[r²SCAN] ordered Ta2Sn0.5Ge0.5C (space group P-6m2, #187): resistivity times mean free path along worst axis = 24.5 ×10⁻¹⁶ Ω m²
[HSE06] Am2CeO6 (space group P-3m1, #164): calculated band gap = 1.24 eV
[r²SCAN+rVV10] Cl4F2Os (space group P-1, #2): nearest neighbours (Os–F) = 1.87 Å, nearest neighbours (Os–Cl) = 2.26 Å
[HSE06] P2S6Sn2 (space group R-3, #148): calculated least direct gap = 2.38 eV, calculated band gap with spin-orbit coupling = 2.07 eV, calculated least direct gap with spin-orbit coupling = 2.35 eV
[r²SCAN] GaVZr (space group Pnma, #62): resistivity times mean free path along worst axis = 40.1 ×10⁻¹⁶ Ω m²
[r²SCAN] Ba2CaPt9 (space group R-3m, #166): electrons per atom (filled shells, Ba 5p) = 6.0, band centre from the Fermi level (filled shells, Ba 5p) = -13.13 eV, electrons per atom (filled shells, Pt 5d) = 9.1, band centre from the Fermi level (filled shells, Pt 5d) = -3.11 eV
[r²SCAN] Ag3Al2Au3 (space group P-62m, #189): states at the Fermi level = 0.23 per eV per atom
[r²SCAN+rVV10] CaY2Te2Se2 (space group P2/m): calculated least direct gap = 1.33 eV, calculated band gap with spin-orbit coupling = 1.11 eV